{"formula": "ZnF3", "sg": "I4/mcm", "xc": "DFT (PBEsol)", "calculated density [g/cm3]": 3.79, "electronic DOS g(EF) [per eV per atom]": 0.65}
{"formula": "LiMgI3", "sg": "R3", "xc": "r2SCAN+rVV10", "calculated density [g/cm3]": 4.39, "E_hull (compound itself excluded from the hull) [meV/atom]": 14, "cohesive energy [eV per atom]": 2.83}
{"formula": "TaNi4", "sg": "I4/m", "xc": "DFT (r2SCAN)", "calculated density [g/cm3]": 11.77, "E_hull (compound itself excluded from the hull) [meV/atom]": 55, "cohesive energy [eV per atom]": 5.53, "electronic DOS g(EF) [per eV per atom]": 1.18}
{"formula": "Ta3Ga", "sg": "Pm-3n", "case": "no spin", "xc": "DFT (r2SCAN)", "calculated density [g/cm3]": 14.80, "cohesive energy [eV per atom]": 6.80, "electronic DOS g(EF) [per eV per atom]": 1.407}